Simulation summary

formula  symmetry  system  method  remark  result
LaBS3  Pna21  -  DFT (r2SCAN)  -  r2SCAN Boltzmann-transport lattice thermal conductivity κ_l along the best-conducting direction at 300 K 2.15 W/m·K
MnPt2Au  P4/mmm  -  DFT (r2SCAN)  -  calculated band gap 0.00 eV
La1 Mo1 O3  Pnma  temperature: 300  r2SCAN+U  -  four-phonon scattering fraction for heat-carrying modes at 300 K from the Boltzmann transport equation with r2SCAN+U 8.6 %; phonon mean free path at 50% cumulative lattice thermal conductivity at 300 K (BTE, r2SCAN+U) 41.5 nm
Ba1 Ga2 Rh3(30-31) surface  P6/mmm  -  DFT (r2SCAN)  -  E_surf 1.40 J m-2
Al2 Si1 Te1  I-42d  -  hybrid DFT (HSE06)  -  calculated smallest direct gap 1.58 eV
In3 Ir2 Ti3  P-62m  -  Ziman's formula (on r2SCAN's electron-phonon coupling, with PBEsol's spin-orbit correction)  -  phonon-limited TCR at 300 K 0.372 % per K
As4 Cd1 Ge1 In2  I-42m  -  hybrid DFT (HSE06)  -  calculated smallest direct gap 0.47 eV; calculated E_gap with SO coupling 0.38 eV
L10 TiGa  P4/mmm  (211) surface  DFT (r2SCAN)  -  E_surf 1.79 J m-2
Na6CdI8  Fm-3m  -  hybrid DFT (HSE06)  -  net spin moment 0.00 μ_B/atom
Ba1 Ga2 O7 Sb2  C2  -  r2SCAN+rVV10  -  enthalpy of formation -2.06 eV atom⁻¹
Au2 Ba1 Pd3  P6/mmm  -  DFT (r2SCAN)  -  crystallographic density D_x 11.47 g/cm^3; formation energy ΔE_cp relative to the most competing phases -10 meV/atom; cohesive energy 4.06 eV atom⁻¹; DOS(E_F) 0.51 per eV per atom
Al3 Fe11 La6  I4cm  -  DFT (r2SCAN)  -  net spin moment 0.00 μ_B/atom
ZnAlON  Pca21  -  DD-r2SCANH with spin-orbit coupling  -  calculated band gap 4.63 eV
Y2SiTe  R-3m  -  Boltzmann equation in r2SCAN  without scattering by electrons; metallic, and in good metals electrons carry most of the heat; the lattice part leaves out scattering by electrons, so may be too high  κ_L,max/κ_L,min at 300 K (r2SCAN, BTE) 1.07; smallest principal value of the lattice thermal conductivity tensor at 300 K from the Boltzmann transport equation with r²SCAN 12.70 W/m·K; r2SCAN direction-averaged lattice thermal conductivity κ_L at 300 K 12.98 W/m·K
As1 In1 Te1 Zn1(001) surface  Pmm2  -  DFT (r2SCAN)  may be polar  E_surf 0.59 J m-2
Ga1 V8  I4/mmm  -  DFT (r2SCAN)  -  enthalpy of formation -0.10 eV atom⁻¹
Ca1 Ge2 N2 Sr2(101) surface  P21/m  -  DFT (r2SCAN)  -  E_surf 0.89 J m-2
Al2 N3 Ti5(01-12) surface  R-3m  -  DFT (r2SCAN)  -  E_surf 1.81 J m-2
Al2 Se2 Te1  Cc  -  rev-vdW-DF2  -  enthalpy of formation -0.69 eV atom⁻¹
C4N6  Cmce  (100) surface  DFT (r2SCAN)  -  VBM depth below vacuum 7.28 eV
Bi2 Pt1 Zr6  P-62m  -  DFT (r2SCAN)  -  bulk modulus K 117 GPa
Mg2 O3 V1  P-3m1  -  r2SCAN+U with independent particles and r2SCAN+U's gap, at 589 nm  -  birefringence at 589 nm (if below the direct band gap) 0.141; refractive index n at 589 nm (below the direct band gap) 2.02
half-Heusler LiMgSb  F-43m  -  DFT (r2SCAN)  -  bulk modulus K 40 GPa
As4 Be1 Hg1 Sn2  I-42m  temperature: 300  DFT (PBEsol)  without scattering by electrons  κ_L in the highest-conductivity direction (BTE, PBEsol, 300 K) 6.63 W/m·K; average lattice thermal conductivity of the isotopically pure crystal at 300 K (BTE, PBEsol) 6.18 W/m·K; κ_L along a at 300 K (PBEsol, phonon BTE) 6.63 W/m·K; b-axis lattice thermal conductivity κ_lat at 300 K (PBEsol, phonon BTE) 6.63 W/m·K; c-axis lattice thermal conductivity at 300 K (BTE, PBEsol) 4.86 W/m·K